Calculated properties

| crystal | space group | case | functional | d_min(Sc–Te), q = 0 [angstrom] | Sc off-site displacement, q = 0 [angstrom] |
|---|---|---|---|---|---|
| monoclinic BiSbTe₃ | P2/m | Sc_Bi, ordered alloy | HSE06 hybrid DFT | 2.94 | 0.23 |